Q: What does PET-OMAD-S (machine-learned potential) give for Ge7C (C2/m)?
A: The bulk modulus K is 78 GPa.

Task: estimate the PBE result for ordered Sn0.5Si0.5O2 (P-3m1).
Answer: formation energy from the elements -1.8 eV/atom

Q: What does PET-OMAD-S (machine-learned potential) give for Hf3CN2 (P21/m) (+2% biaxial strain in the (001) plane)?
A: The strain energy per atom is 13.24 meV/atom and the average in-plane stress (tensile positive) is 8.852 GPa.

Q: What does PBE0@PBE give for In2GaAlS6 (Cm)?
A: The calculated band-gap energy is 3.0 eV.